Calculated properties

Formula; Symmetry; System; Functional; VBM depth below vacuum [eV]
Hf1 O4 Zr1(001); P4̄m2, #115; top layer O, then Zr, from the bulk band edges; DFT-HSE06; 8.92